Calculated properties

HSE06+D3 gives GaBNAs (space group P-6m2, no. 187) (-1% biaxial strain in the (0001) plane) a lattice constant a of 3.235 Å, a lattice constant c of 7.222 Å, a density of 4.301 g/cm³, a mean distance to the nearest neighbour of 1.867 Å, a shortest distance from B to its first shell of neighbours of 1.867 Å and a longest distance from B to its first shell of neighbours of 1.867 Å.

DFT-r2SCAN gives In2Ru (space group Fddd, no. 70) (at 3 GPa) (remark: without LO-TO splitting) a top optical phonon of 233 cm⁻¹.

DFT-HSE06 gives Sn2P2TeSe (space group Imm2, no. 44) an energy of formation of 0.20 eV per atom.

MACE-MPA-0 (machine-learned potential) predicts that orthorhombic NiGe (space group Pnma) (remark: without LO-TO splitting) has a top optical phonon of 251 cm⁻¹.

mBEEF predicts that MnPt3O6 (space group Cmmm) (remark: not the ground state) has a net moment of 0.50 μB per atom.

DFT-r2SCAN gives Mo2Ti2GeSi (space group P4mm, no. 99) (on the lattice of Ti2V2GeSi) a mean distance to the nearest neighbour of 2.519 Å and a mean distance from the Mo site to its 8 nearest neighbours of 2.578 Å.

DFT-PBEsol gives ZnO (space group P63mc, no. 186) (+1% biaxial strain in the (11-20) plane, other dimensions held) (remark: without LO-TO splitting) a top optical phonon of 529 cm⁻¹.

r²SCAN+SOC gives Ge4AsP3 (space group I4mm, no. 107) (at 3 GPa) a calculated band gap of 0.00 eV.